Within B2GP-PLYP-D3(BJ)//ωB97X-D3(BJ), gas-phase dissociative attachment (e + NClBr → Cl + NBr⁻, anion made up of weakly associated fragments) (remark: not checked against measurements) is found to have a thermochemical onset at 0 K of 0.70 eV.
Within HISS, a Ga vacancy with added 3 H near the interface of amorphous Al2O3 on amorphous InGa3Zn2O8 (2.2 Å into the amorphous InGa3Zn2O8 from interface 1) (remark: one site in one model; shallow levels aren't counted; includes a wider rearrangement of the stack) is found to have a stable charge state at the a-InGa3Zn2O8 VBM of 3 e and a stable charge state with the Fermi level at the conduction band minimum of a-InGa3Zn2O8 of 0.00 e.
a free-standing (011) film of 8 cation layers cut from monoclinic (P21/c) HfO2 (with 1 HCl taken up on each face per 37 Å² cell) was studied in LDA on r2SCAN+rVV10 geometries (remark: not checked against measurements), where its surface formation energy (mean of both faces, relative to the crystal and free HCl at 0 K) equals 0.6 J/m2, its energy with respect to the bulk monoclinic (P21/c) phase and isolated HCl at 0 K equals 170.6 meV per cation and its adsorption energy per HCl relative to the bare film (negative if favorable) equals -2.898 eV.
Ca3Au (space group Pnma) (r2SCAN structure, axes c < a < b) was studied in LAK, where its mean Fermi velocity vF equals 3.92 ×10⁵ m/s.
Within ωB97M-V/C-PCM//B3LYP-D4, the cleavage of the Ge–Si bond by aqueous F⁻ in the GeH(SiH3)2-SiH3 cluster model of SiGe (3 further explicit waters, etchant at 1 mol/L, direct path with no adduct) (remark: this method missed its lab check) is found to have a ΔG of the reactant complex vs. separated reactants (25 °C) of 44.3 kJ mol⁻¹, a Gibbs energy of the first transition state relative to the separated reactants (Ge-F forms, Ge-O forms and Ge-Si breaks, 25 °C) of 175.6 kJ/mol, a G_rel of the intermediate after bond scission and attachment of a new group to the center (25 °C, reference: separated reactants) of 167.4 kJ mol⁻¹, a ΔG‡(TS2, H transfer) measured from the separated reactants at 25 °C of 171.0 kJ mol⁻¹ and a relative Gibbs energy of the post-reaction complex (25 °C, separated reactants as zero) of 60.2 kJ mol⁻¹.
Within BEEF-vdW on rescaled rev-vdW-DF2 geometries, a single chlorine atom substituted into the iridium lattice 1.8 Å beneath the (100) face (remark: the same calculation in rev-vdW-DF2 missed its lab check on pure metals; the real surface reconstructs, unlike this one; metastable, as the impurity lies over 1 eV lower away from the site) is found to have a reaction energy for substituting Cl for Ir, consuming HCl(g) and yielding ½ H2(g) and Ir(s) of 5.26 eV and an energy of segregation from the corresponding site 3.8 Å deep to this site (negative if favorable) of 0.18 eV.
Within r2SCAN+rVV10//rev-vdW-DF2, PF3* → PF2* + F* on the Al-terminated RuAl(100) surface (remark: the same calculation in rev-vdW-DF2 missed its lab check; the saddle has no imaginary mode on a rigid slab) is found to have a TS energy vs. gas-phase reactant of -1.62 eV.
Within transition-state theory on r2SCAN+rVV10, the reaction MoO2Cl2 → MoO2Cl* + Cl* at a full inhibitor layer of aniline (bound by aniline → C6H6N* + ½ H2; 2.0 per nm²) on clean Co(0001) surface (1.47 nm² cell, gas at 10 Pa) (remark: not checked against measurements; a higher saddle may lie on the way; from a constrained structure, not a true saddle; the inhibitors move aside, over an unknown barrier; with estimated vibrations) is found to have a log10 of the backward rate constant (s⁻¹) at 400 °C of 11.2 and a log10 of the gross forward rate per site in s⁻¹ at 400 °C, not corrected for the reverse reaction of 4.2.
Within HSE06 hybrid DFT, an N dangling bond (backed by three Ga) with added H near the interface of SiO2 on the polar faces of Al0.25Ga0.75N (1.1 Å into the Al0.25Ga0.75N from interface 2, the N face, (000-1), of Al0.25Ga0.75N against SiO2) (remark: one site in one model; one charge is only metastable; a lower structure may be missing; this method missed its lab check) is found to have a +2/+1 trap level above the Al0.25Ga0.75N valence band edge of -0.29 eV.
Within DFT (PBEsol), Sn_4/c-TaN(100) (clean surface, distorted cubic substrate) (lowest heaped or upright form) (remark: a soft, vacancy-free slab, unlike the real crystal) is found to have a minimum Sn-Sn interatomic distance in the cluster of 2.83 angstrom, a minimum distance to surface Ta atoms of 2.85 angstrom, a net atomic charge summed over the cluster, Bader method of -0.54 e, a net spin magnetization of the cluster by Hirshfeld partitioning of 0.0 μ_B and an adhesion energy relative to the free cluster frozen in its supported geometry (positive = bound) of 5.16 eV.
Within PBEsol + dilute-defect thermodynamics, Ru2Si (space group Pnma) (0.2 at.% excess Si) (remark: the same calculation in r2SCAN missed its lab check on diffusion in compounds) is found to have an apparent activation energy for diffusion parallel to c by the Ru vacancy mechanism at 300 °C, formation and migration energies combined of 3.31 eV, an apparent activation energy for diffusion parallel to c by the Si vacancy mechanism at 300 °C, formation and migration energies combined of 5.85 eV and an Ea,eff for Ru_i-mediated diffusion along [001] at 300 °C (formation + migration) of 5.17 eV.
Within spin-polarized r2SCAN+rVV10 on geometries relaxed without spin, ferroelectric t-BaTiO3(001) (P4mm) between (001)-oriented platinum plates with no voltage across them (17 cation planes thick, ending in TiO2, fcc Pt strained to fit the film, abrupt single-domain model) (remark: the same calculation in r2SCAN+rVV10 missed its lab check; carriers spilled into the film in r2SCAN+rVV10, so barriers and fields reflect a pinned band edge, not the interface; includes any change in the interface's bonding) is found to have a ferroelectric modulation of the electron barrier height (polarisation away from minus towards the electrode) of 0.60 eV.
Within CCSD(T)//ωB97X-D3(BJ), the gas-phase dissociation SiBr(NMe2) → SiBr + NMe2 (remark: not checked against measurements) is found to have a D_0 of 4.04 eV.
wz-GaN with a cation-site Sc concentration of 8.33% ((0001) film at +1% biaxial strain, one quasi-random Ga44Sc4N48 cell) was studied in r2SCAN+rVV10, where its effective CN of Ga equals 4.0, its mean bond distance of Ga to its bonded neighbours equals 1.957 angstrom, its effective CN of Sc equals 4.0, its mean bond distance of Sc to its bonded neighbours equals 2.073 angstrom, its effective CN of N equals 4.0 and its mean bond distance of N to its bonded neighbours equals 1.964 angstrom.
Within harmonic transition-state theory on RPBE//rev-vdW-DF2, hydrogen transfer from CH3CCH* to the Sc/Si-terminated ScSi(010) surface (c < a < b axis convention) to give CH3CC* and H* is found to have a log10 of the forward rate constant in s⁻¹ at 200 °C of 7.6, a log10 of the forward rate constant in s⁻¹ at 300 °C of 8.7, a log10 of the forward rate constant in s⁻¹ at 400 °C of 9.6, a base-10 logarithm of the per-site reverse rate constant in s⁻¹ at 300 °C and unit coverages of 5.3 and a log10 of the reactive sticking probability at 300 °C of -0.9.
The etch step (*Ge)(*Si)(*SiH)SiH + F2(g) → (*Si)(*SiH)SiHF + *GeF (F2 breaking the Si-Ge back bond; Ge in place of one of the site's Si neighbours) on (2×1) Si(100) with H on every dimer atom, one each (1.18 nm² cell) was studied in ωB97M-V//r2SCAN+rVV10 (remark: not checked against measurements), where its energy change from the separated reactants to the product equals -6.31 eV.